r²SCAN+U+rVV10 run on trigonal Pb2MnI6 (P-31m) finished: minimum interlayer atom–atom distance = 4.17 Å
r2SCAN meta-GGA run on tetragonal Mg4In2N (I4_1/amd), (103) face, terminated by Mg2In over Mg2InN finished: E_vac − E_F = 3.69 eV